We ran BLYP on Pb5STeSe3 in Imm2 and found that its atomic volume is 33.8 Å³ per atom.
When As1 C6 P2 Se3 Zr12 in P-62m is calculated with r2SCAN, the theoretical density is 6.549 g cm⁻³, the ⟨d$_{NN}$⟩ is 2.444 Å, the lattice parameter along the a axis is 6.019 Å, the unit-cell edge length c is 12.45 Å, the mean separation ⟨d⟩ between phosphorus and its 6 closest neighbors is 2.688 Å and the mean separation ⟨d⟩ between arsenic and its 6 closest neighbors is 2.716 Å.
When a (11-20)-oriented surface of Au3 Sr1 in R-3m (thickness t = 11.7 Å) is calculated with r2SCAN, the surface energy σ is 0.80 J/m².
When Ag1 Cl6 In1 Rb1 in C2 is calculated with r2SCAN (remark: doubtful: the average over energy may be far from the value at the Fermi level itself, and can even change the other way), the mean density of states in a window of roughly ±0.4 eV centred on E$_{F}$ is 0.331 states/eV per atom.
When a (11-20)-oriented surface of Ca1 Ge2 In2 in P-3m1 (thickness t = 4.4 Å) is calculated with PET-OMat-S (machine-learned potential), the surface energy σ is 0.56 J/m².
We ran r²SCAN+SOC on the (110) surface of Ti2WRu in P4/mmm (10.9 Å film) and found that its mean density of states in a window of roughly ±0.2 eV centred on E$_{F}$ is 1.079 states/eV per atom.
When a neutral W monovacancy (VW) (site 1 of 5) in Cu1 Ir5 Mo1 W5 in Pm (24-atom cell, chemical potentials of the pure elements) is calculated with SOGGA (remark: doubtful: it includes the strain energy of another functional's geometry), the formation energy E$_{f}$ is 3.82 eV.
When a neutral C monovacancy (VC) (next to 3 Mo and 3 Ta) in ordered TaW$_{0.5}$Mo$_{0.5}$C$_{2}$ in P3m1 (32-atom cell, chemical potentials of the pure elements) is calculated with PBEsol, the formation energy E$_{f}$ is 1.50 eV.